Simulation summary

At the harmonic transition-state theory on RPBE//rev-vdW-DF2 level, the reaction Al(N(CH3)2)3* + CuI* → Al(N(CH3)2)3I* + Cu* on Al/Cu-terminated θ-CuAl2(101) (remark: the path may rise further; only an estimate, as no saddle converged) shows a log10 of the forward rate constant in s⁻¹ (200 °C, per site at unit coverages) of -2.6, a log10 of the forward rate constant in s⁻¹ (300 °C, per site at unit coverages) of -0.1, a log10 of the forward rate constant in s⁻¹ (400 °C, per site at unit coverages) of 1.6 and a log10 of the backward rate constant in s⁻¹ (300 °C, per site at unit coverages) of 6.9.
At the harmonic transition-state theory on r2SCAN+rVV10//rev-vdW-DF2 level, the reaction Al(CH3CH(CH2)CH3)(N(CH3)2)* → Al(N(CH3)2)* + CH3CH(CH2)CH3* on Al-terminated D023-ZrAl3(110) (remark: the same calculation in rev-vdW-DF2 missed its lab check on barriers) shows a log10 of the forward rate constant in s⁻¹ (200 °C) of 4.0, a log10 of the forward rate constant in s⁻¹ (300 °C) of 5.5, a log10 of the forward rate constant in s⁻¹ (400 °C) of 6.6 and a log10 of the backward rate constant in s⁻¹ (300 °C, per site at unit coverages) of 10.7.
At the harmonic transition-state theory on r2SCAN+rVV10//rev-vdW-DF2 level, the reaction Ru(PhEt)(chd)* + O* → Ru(chd)* + cyclo[C(CH2CH3)CH(O)CHCHCHCH]* on Ru(10-11) (PhEt: ethylbenzene, chd: 1,3-cyclohexadiene) (remark: the same calculation in rev-vdW-DF2 missed its lab check on barriers; an adsorbed state has a lower form, perhaps behind a barrier; a lower path, on which other bonds change too, may exist; only an estimate, as no saddle converged) shows a log10 of the forward rate constant in s⁻¹ (200 °C, per site at unit coverages) of -2.5, a log10 of the forward rate constant in s⁻¹ (300 °C, per site at unit coverages) of 0.3 and a log10 of the forward rate constant in s⁻¹ (400 °C, per site at unit coverages) of 2.3.
At the harmonic transition-state theory on rev-vdW-DF2 level, the reaction Rh(C2H4)2(Cp)* + O* → Rh(cyclo[CCHCHCHCH])(C2H4)2* + OH* on Rh(211) precovered with 7.9 O per nm² (1.78 nm² of surface per periodic cell) (remark: this method missed its lab check on clean surfaces' barriers; the layer rearranges into a higher form than its reference, and a lower one may exist; an adsorbate's ring lies on the surface, and has nearly left its metal; an adsorbed state may be short-lived; may be too fast, as any rise to the separated fragments isn't counted) shows a log10 of the forward rate constant in s⁻¹ (200 °C, per site at unit coverages) of 0.6, a log10 of the forward rate constant in s⁻¹ (300 °C, per site at unit coverages) of 2.8 and a log10 of the forward rate constant in s⁻¹ (400 °C, per site at unit coverages) of 4.3.